r2SCAN+rVV10 run on In2NbCl4F2 [C2/m] finished: electron density of states mass = 15 m_e, effective density of conduction states at 300 K = 1.5e+21 per cm³, distance to the next conduction band of its spin = 0.00 eV, hole mass = 2.9 m_e, hole density of states mass = 4.7 m_e, effective density of valence states at 300 K = 2.5e+20 per cm³
r2SCAN+rVV10 run on β-NaOH·4H2O finished: electron density of states mass = 0.53 m_e, effective density of conduction states at 300 K = 9.7e+18 per cm³, distance to the next conduction band = 0.63 eV, hole mass = 19 m_e, hole density of states mass = 19 m_e, effective density of valence states at 300 K = 2.1e+21 per cm³
DFT (r2SCAN) run on Y(SH)S [P21/m] finished: electron density of states mass = 1.2 m_e, effective density of conduction states at 300 K = 3.1e+19 per cm³, distance to the next conduction band = 0.88 eV, hole mass = 0.77 m_e, hole density of states mass = 1.3 m_e, effective density of valence states at 300 K = 3.7e+19 per cm³
r2SCAN+rVV10 run on TlPmGeS4 [P21/m] finished: electron density of states mass = 0.80 m_e, effective density of conduction states at 300 K = 1.8e+19 per cm³, distance to the next conduction band = 0.44 eV, hole mass = 1.1 m_e, hole density of states mass = 1.7 m_e, effective density of valence states at 300 K = 5.8e+19 per cm³
r2SCAN+rVV10 run on Rb2TlZnCl5 [I4/mcm] finished: electron density of states mass = 0.59 m_e, effective density of conduction states at 300 K = 1.1e+19 per cm³, distance to the next conduction band = 0.60 eV, hole mass = 1.4 m_e, hole density of states mass = 4.4 m_e, effective density of valence states at 300 K = 2.3e+20 per cm³
r2SCAN+U+rVV10 run on ordered TiI1.5Br1.5 [Pm] finished: electron density of states mass = 11 m_e, effective density of conduction states at 300 K = 9.4e+20 per cm³, distance to the next conduction band of its spin = 0.00 eV, hole mass = 3.9 m_e, hole density of states mass = 6.5 m_e, effective density of valence states at 300 K = 4.1e+20 per cm³
DFT (r2SCAN) run on Al4B6O15 [R3] finished: electron density of states mass = 0.61 m_e, effective density of conduction states at 300 K = 1.2e+19 per cm³, distance to the next conduction band = 0.83 eV, hole mass = 4.9 m_e, hole density of states mass = 7.8 m_e, effective density of valence states at 300 K = 5.4e+20 per cm³
r2SCAN+rVV10 run on TlIn3Br4 [Cmmm] finished: electron density of states mass = 0.55 m_e, effective density of conduction states at 300 K = 1e+19 per cm³, distance to the next conduction band = 0.00 eV, hole mass = 0.29 m_e, hole density of states mass = 0.43 m_e, effective density of valence states at 300 K = 7.1e+18 per cm³